DFT results

TMS-functionalized α-cristobalite SiO2(101) with 2.4 O-TMS and 2.4 OH per nm², Zn atom (in a molecule with no bond to the surface; bonded to 2 C) of intact adsorbed ZnEt2, adsorbed at a surface density of 0.61 × 10¹⁴ per cm² | r2SCAN ΔSCF on r2SCAN+rVV10 geometries (remark: its lab check passed, but had no case like this; one of several forms of this termination; its calibration, in a metal, may not carry over) | Zn 2p3/2 core ionization energy (relative to the vacuum level of the surface with no adsorbate, calibrated using one experimental peak) 1026.78 eV
clean wz-ZnO(10-10) surface, surface Zn atom (bonded to 3 O, and to Cl of the adsorbate; level with the adsorbate-free surface's top heavy atom; one of 2 alike) beside intact adsorbed HfCl4, adsorbed at a surface density of 0.75 × 10¹⁴ per cm² | r2SCAN ΔSCF on r2SCAN+rVV10 geometries (remark: its lab check passed, but had no case like this; its calibration, in a metal, may not carry over) | Zn 2p3/2 core ionization energy (relative to the vacuum level of the surface with no adsorbate, calibrated using one experimental peak) 1026.45 eV